First-principles data

Task: estimate the r²SCAN result for Sr2NpN3 (Cmc21).
Answer: m<sub>h</sub>* (∥ b) 0.86 m_0 and c-axis hole mass m<sub>h</sub>,c 1.5 m_0

Q: What does r²SCAN+rVV10 give for KLiAg2Cl4 (I222)?
A: The hole effective mass along the a axis is 0.67 m_0, the m<sub>h</sub>* (∥ b) is 0.86 m_0 and the c-axis hole mass m<sub>h</sub>,c is 1.8 m_0.

Q: What does r²SCAN+U give for MgCoF<sub>5</sub> (#15)?
A: The m<sub>h</sub>* (∥ b) is 7.3 m_0 and the m* of holes at 2° from the a-axis is 10 m_0.

Task: estimate the r²SCAN result for Sr<sub>2</sub>Zn<sub>2</sub>As<sub>3</sub> (#12).
Answer: m<sub>h</sub>* (∥ b) 0.19 m_0, hole effective mass at 7° from the normal to the ab plane 0.59 m_0 and m* of holes at 7° from the a-axis 6.2 m_0

Q: What does r²SCAN+rVV10 give for Rb<sub>2</sub>KCl<sub>3</sub> (#71)?
A: The c-axis hole mass m<sub>h</sub>,c is 4.0 m_0, the hole effective mass along the a axis is 4.0 m_0 and the m<sub>h</sub>* (∥ b) is 4.0 m_0.

Task: estimate the r²SCAN result for NbO(AsO<sub>4</sub>) (#85).
Answer: ab-plane hole mass 4.7 m_0 and c-axis hole mass m<sub>h</sub>,c 1.7 m_0

Q: What does r²SCAN+rVV10 give for FrTlO (#12)?
A: The m* of holes at 8° from the a-axis is 0.83 m_0, the m<sub>h</sub>* (∥ b) is 1.0 m_0 and the hole effective mass at 8° from the normal to the ab plane is 8.3 m_0.

Task: estimate the r²SCAN+U+rVV10 result for RbVBr3 (P-3c1).
Answer: ab-plane hole mass 14 m_0 and c-axis hole mass m<sub>h</sub>,c 4.5 m_0

Task: estimate the r²SCAN result for SrPuF<sub>5</sub> (#15).
Answer: hole effective mass along the a axis 13 m_0

Q: What does r²SCAN give for La2NTeF (I-4m2, No. 119)?
A: The ab-plane hole mass is 0.95 m_0 and the c-axis hole mass m<sub>h</sub>,c is 10 m_0.

Q: What does r²SCAN give for BaMgO<sub>2</sub> (#129)?
A: The ab-plane hole mass is 1.0 m_0.

Q: What does r²SCAN give for NdB<sub>3</sub>O<sub>6</sub> (#15)?
A: The hole effective mass perpendicular to the bc plane is 1.2 m_0, the c-axis hole mass m<sub>h</sub>,c is 4.4 m_0 and the m<sub>h</sub>* (∥ b) is 6.2 m_0.

Task: estimate the r²SCAN+rVV10 result for NaCaAlCl6 (P312).
Answer: ab-plane hole mass 32 m_0 and c-axis hole mass m<sub>h</sub>,c 1.6 m_0

Task: estimate the r²SCAN+rVV10 result for C<sub>22</sub>H<sub>20</sub>N<sub>2</sub>O<sub>18</sub>U<sub>2</sub> (#2).
Answer: effective mass of holes at 9° to the b-axis 4.2 m_0, hole effective mass along a direction 17° from [111] 9.1 m_0 and hole effective mass along a direction 20° from [10−1] 39 m_0

Q: What does r²SCAN give for Sr<sub>4</sub>IrO<sub>6</sub> (#167)?
A: The ab-plane hole mass is 2.0 m_0 and the c-axis hole mass m<sub>h</sub>,c is 3.8 m_0.

Task: estimate the r²SCAN+rVV10 result for ErTmAg2S4 (P2/m).
Answer: hole effective mass at 7° from the normal to the ab plane 0.55 m_0, m* of holes at 7° from the a-axis 0.70 m_0 and m<sub>h</sub>* (∥ b) 0.72 m_0